Computed values

DFT-PBEsol run on double perovskite Ca2ScTaO6 finished: K0 = 165 GPa
r2SCAN, Reuss's bound at 300 K run on HfIrGe (Pnma) finished: r2SCAN Reuss-averaged bulk modulus at 300 K = 202.3 GPa